Computed values

* Mg3Mn4O7 (Immm): r2SCAN+U Mg–O nearest-neighbor distance 2.11 Å, Mn–O nearest-neighbor distance 2.17 Å
* La3Pt4Ga7 (C2/m): r2SCAN worst-axis ρ0λ 32.2 ×10⁻¹⁶ Ω m²
* Ti3VC2As2 (P3m1): r2SCAN n(Ti 3d) per atom summed over filled states 2.9, Ti 3d-band center vs. EF (occupied states) -2.65 eV, n(V 3d) per atom summed over filled states 3.9, V 3d-band center vs. EF (occupied states) -2.49 eV, n(C 2p) per atom summed over filled states 3.4, C 2p-band center vs. EF (occupied states) -3.57 eV
* NaIBr3 (P-1): r2SCAN+rVV10 density-of-states mass of conduction electrons 7.8 m_0, effective density of states in the conduction band at 300 K 5.5e+20 per cm³, ΔE to next CB 0.05 eV, hole effective mass mp* 1.1 m_0, density of states effective mass of holes 2.3 m_0, NV (300 K) 8.6e+19 per cm³
* Ba3Al2SnGe (Imm2): r2SCAN n(Sn 5p) per atom summed over filled states 3.7, Sn 5p-band center vs. EF (occupied states) -1.77 eV, n(Ge 4s) per atom summed over filled states 1.5, Ge 4s-band center vs. EF (occupied states) -8.09 eV, n(Ge 4p) per atom summed over filled states 3.7, Ge 4p-band center vs. EF (occupied states) -1.74 eV
* Lu3TlC (Pm-3m): r2SCAN formation energy per atom -0.65 eV per atom
* Mg3GeN (Pm-3m): r2SCAN elastic tensor component C11 125 GPa, elastic tensor component C12 68.5 GPa, elastic tensor component C44 72.0 GPa
* K4GeO3(NH2)2 (P21/c): r2SCAN mean atomic volume 14.6 A^3/atom
* Bi3ScS6 (P21/m): r2SCAN+rVV10 m* of holes at 18° from the normal to (100) 0.93 m_0, effective mass of holes in the b direction 1.2 m_0, mh* (18° from c) 1.7 m_0
* C20H14Br2O2 (P-1): r2SCAN+rVV10 n(C 2p) per atom summed over filled states 2.7, centre of gravity of the occupied C 2p states with respect to the top of the valence band -5.08 eV, n(H 1s) per atom summed over filled states 0.7, centre of gravity of the occupied H 1s states with respect to the top of the valence band -5.72 eV, n(O 2p) per atom summed over filled states 4.3, centre of gravity of the occupied O 2p states with respect to the top of the valence band -5.05 eV
* Ba2ZnGa2 (C2/m): r2SCAN Bader volume averaged over Ba sites 30.6 Å3, Bader volume averaged over Zn sites 23.6 Å3, Bader volume averaged over Ga sites 31.3 Å3
* C22H28Cl6O9 (R3m): r2SCAN+rVV10 density-of-states mass of conduction electrons 14 m_0, effective density of states in the conduction band at 300 K 1.3e+21 per cm³, ΔE to next CB 0.22 eV, hole effective mass mp* 14 m_0, density of states effective mass of holes 16 m_0, NV (300 K) 1.6e+21 per cm³
* NaPb2MnBr8 (P2/m): r2SCAN+U+rVV10 n(Pb 6s) per atom summed over filled states 1.9, Pb 6s-band center vs. EF (occupied states) -6.63 eV, n(Pb 6p) per atom summed over filled states 1.4, n(Mn 3d) per atom summed over filled states 5.2, Mn 3d-band center vs. EF (occupied states) -3.61 eV, n(Br 4p) per atom summed over filled states 5.5
* Ba2BiZnO5 (Cmc21): r2SCAN absorption cross section per particle volume (C_abs/V) for a small sphere immersed in water, 400 to 700 nm 4.1 μm²/μm³, absorption cross section per particle volume (C_abs/V) for a small sphere immersed in water, 700 to 1350 nm 0.98 μm²/μm³
* Ba2ScGaO5 (Imma): r2SCAN energy spacing of the two uppermost valence bands 0.00 eV
* AgCo2F6 (P-1): r2SCAN+U net magnetic moment μ 0.00 Bohr magnetons per atom
* Rb2ThUN4 (P2/m): r2SCAN calculated direct gap Eg,dir with spin-orbit coupling included 1.16 eV
* CaMgAu (P4/nmm): r2SCAN electric field gradient Vzz at Ca 0.48 ×10²¹ V/m², Ca-site field-gradient asymmetry parameter 0.00, Ca quadrupolar coupling magnitude 0.469 MHz, highest-frequency Ca NQR line 0.101 MHz, electric field gradient Vzz at Mg 0.03 ×10²¹ V/m²
* La5B4N9 (Pbcm): r2SCAN n(La 5d) per atom summed over filled states 1.3, centre of gravity of the occupied La 5d states with respect to the top of the valence band -2.67 eV, n(La 4f) per atom summed over filled states 0.2, centre of gravity of the occupied La 4f states with respect to the top of the valence band -1.77 eV, n(B 2p) per atom summed over filled states 1.2, centre of gravity of the occupied B 2p states with respect to the top of the valence band -4.47 eV
* ErPt2Sn (P63/mmc): r2SCAN PDOS(EF) of erbium 5d orbitals per eV per atom of Er 0.47, PDOS(EF) of platinum 5d orbitals per eV per atom of Pt 0.19, PDOS(EF) of tin 5s orbitals per eV per atom of Sn 0.033, PDOS(EF) of tin 5p orbitals per eV per atom of Sn 0.51
* dittmarite-type KMgPO4·H2O: r2SCAN density-of-states mass of conduction electrons 0.48 m_0, effective density of states in the conduction band at 300 K 8.3e+18 per cm³, ΔE to next CB 1.93 eV, hole effective mass mp* 18 m_0, density of states effective mass of holes 29 m_0, NV (300 K) 4e+21 per cm³
* RbLiMnCl4 (P21/m): r2SCAN+U+rVV10 electric field gradient Vzz at Rb -2.47 ×10²¹ V/m², Rb-site field-gradient asymmetry parameter 0.41, Rb quadrupolar coupling magnitude 7.98 MHz, highest-frequency Rb NQR line 4.10 MHz, electric field gradient Vzz at Li 0.043 ×10²¹ V/m², Li-site field-gradient asymmetry parameter 0.72
* ScPd5Au6 (Immm): r2SCAN Bader volume averaged over Sc sites 9.8 Å3, Bader volume averaged over Pd sites 15.8 Å3, Bader volume averaged over Au sites 18.1 Å3
* AuAsO4 (C2/c): r2SCAN n(Au 5d) per atom summed over filled states 8.8, centre of gravity of the occupied Au 5d states with respect to the top of the valence band -3.30 eV, n(As 4s) per atom summed over filled states 0.6, centre of gravity of the occupied As 4s states with respect to the top of the valence band -9.10 eV, n(As 4p) per atom summed over filled states 1.2, centre of gravity of the occupied As 4p states with respect to the top of the valence band -5.11 eV
* LiPbYCl6 (P-31c): r2SCAN+rVV10 effective mass of electrons 1.20 m_0
* Cs2NaRuCl6 (P-3m1): r2SCAN+rVV10 convex hull distance ΔE_hull 5 meV per atom, cohesive energy 3.48 eV per atom, density ρ 3.59 g/cm3
* Sc5Se4S (I4/m): r2SCAN modulus of rigidity 48.4 GPa, elastic modulus 122 GPa, lateral contraction ratio ν 0.26, density ρ 4.78 g/cm3, inverse volume compressibility 86.1 GPa, elastic anisotropy (universal index) 0.76
* C6H5Cl2NO (P21/c): r2SCAN+rVV10 shifted to the HSE06 gap nc(589 nm) 1.74, RI at 589 nm (along b) 1.87, refractive index at 589 nm normal to the bc plane 1.99
* KCdI2Br (P21/m): r2SCAN+rVV10 calculated direct gap Eg,dir with spin-orbit coupling included 2.94 eV
* LaAu4Sn12 (Im-3): r2SCAN electric field gradient Vzz at La 0.00 ×10²¹ V/m², electric field gradient Vzz at Sn -6.26 ×10²¹ V/m², Sn-site field-gradient asymmetry parameter 0.79
* Mg4Zr (I4/mmm): r2SCAN density of states at the Fermi level 0.48 per eV per atom
* Rb5KBr6 (C2/m): r2SCAN+rVV10 effective mass of electrons 0.39 m_0